We ran DFT (PBEsol) on hexagonal Zn₂C [#194] and found that its formation energy is 0.96 eV per atom.
We ran vdW-DF on MgYSn2 [P4/mmm] and found that its calculated band gap is 0.00 eV.